When B8 BaO (at a pressure of 16 GPa) is calculated with LDA (remark: doubtful), the directional harmonic mean hole mass ⟨1/m_h*⟩⁻¹ is 1.015 m₀.

When hexagonal InGaO3 in No. 194 (shear strain of +1.5% between the [1-100] and [0001] directions) is calculated with HSE06, the mean distance to the closest neighbouring atom is 1.988 angstrom, the shortest O–X distance (X in the first shell) is 1.917 angstrom and the maximum first-shell bond length around oxygen is 2.196 angstrom.

When the gold selenide Au2Se in No. 63 is calculated with PBEsol, the V/N is 22.1 A^3/atom.

We ran HSE06 on the hafnium tantalum vanadium carbide Hf5TaVC3 in No. 156 and found that its mean density of states in a window of roughly ±0.2 eV centred on E_F is 0.210 states/eV per atom, its spin polarisation near the Fermi level is 3.80 % and its maximum atom-resolved spin moment is 2.232 Bohr magnetons.

We ran evGW@r²SCAN on the potassium thallium bromide K3Tl2Br5 in No. 139 and found that its calculated direct band gap is 4.925 eV.

When the titanium molybdenum tantalum silicide TiMo2TaSi4 in No. 25 (biaxially strained by +2.4% in the (100) plane, cell otherwise fixed) is calculated with vdW-DF3-opt1 (remark: doubtful), the mean density of states in a window of roughly ±0.2 eV centred on E_F is 0.474 states/eV per atom.

We ran MACE-MPA-0+D3(BJ) (machine-learned potential) on the magnesium aluminum tin oxide MgAl2SnO6 in No. 164 and found that its lowest zone-center optical phonon frequency (negative if imaginary) is 64.16 cm⁻¹.

We ran SevenNet-0 (machine-learned potential) on the barium aluminum tin oxide BaAl2SnO6 in No. 123 (remark: without LO-TO splitting) and found that its highest Γ-point phonon frequency is 775 cm⁻¹.

We ran SevenNet-0+D3(BJ) (machine-learned potential) on the strontium lithium sulfide SrLi2S2 in No. 141 and found that its formation enthalpy is -1.59 eV per atom.

When Ag2AlF5 in Immm is calculated with HSE06, the calculated direct band gap is 3.537 eV.

When Rb2KNaCu2Sb2 in No. 6 is calculated with PBEsol (remark: doubtful: it relaxed to a cell whose proportions differ from the given one's by over 8%), the formation enthalpy is -0.24 eV per atom.

When the Ta-Fe-Au compound TaFe4Au in No. 216 is calculated with TM, the V/N is 12.7 A^3/atom.

We ran PBEsol on CsClF in No. 139 and found that its unit cell dimension a is 4.229 angstrom, its cell length c is 18.66 angstrom, its ρ_calc is 3.729 g/cm³ and its mean distance to the closest neighbouring atom is 2.447 angstrom.

When Ag2CdGeSSe3 in No. 38 is calculated with HSE06, the formation enthalpy is -0.41 eV per atom.

We ran HISS on the Sc-Co-Ag compound Sc3CoAg2 in No. 65 and found that its mean density of states in a window of roughly ±0.4 eV centred on E_F is 0.510 states/eV per atom.

We ran HSEsol on the Y-Zn-Ga compound Y3Zn2Ga in No. 164 (under biaxial strain of +2.4% in the (0001) plane) and found that its calculated bandgap energy is 0.00 eV.

When the Mg-Ni-Sn compound MgNi5Sn in No. 123 (cell parameters taken from MgPd5Sn) is calculated with PBEsol+DMFT, the maximum PM-phase persistent d-shell moment is 0.390 Bohr magnetons, the maximum instantaneous local moment of a d shell is 1.017 Bohr magnetons and the quasi-particle mass in units of the bare band mass is 2.390.

We ran r²SCAN on the Cr-Pt-Ag compound CrPt2Ag in No. 123 and found that its transverse acoustic velocity v_T in polycrystalline form is 2.226 km/s and its θ_D from the mean sound velocity is 299.4 K.

We ran PBEsol on NdPt2SiGe in No. 107 and found that its total magnetic moment per atom is 0.69 μB/atom.

We ran vdW-DF-C09 on BaFeGeO6 in No. 149 (cell parameters taken from BaRuGeO6) and found that its total magnetic moment per atom is 0.23 μB/atom.

When ordered Sn0.5Ge0.5O2 in No. 82 is calculated with optPBE-vdW (remark: doubtful: it includes the strain energy of another functional's geometry), the formation enthalpy is -1.55 eV per atom.

When the Mg-Ni-In compound Mg4Ni3In in No. 123 is calculated with r²SCAN, the ρ_calc is 5.163 g/cm³, the mean distance to the closest neighbouring atom is 2.686 angstrom, the unit cell dimension a is 4.133 angstrom, the cell length c is 7.307 angstrom and the average distance from the Ni site to its first coordination shell is 2.803 angstrom.

When the cobalt nickel arsenide CoNiAs in No. 129 is calculated with PBEsol, the V/N is 12.0 A^3/atom.

We ran PBEsol on the Zn-Al compound Zn7Al3 in No. 12 and found that its formation enthalpy is 0.03 eV per atom.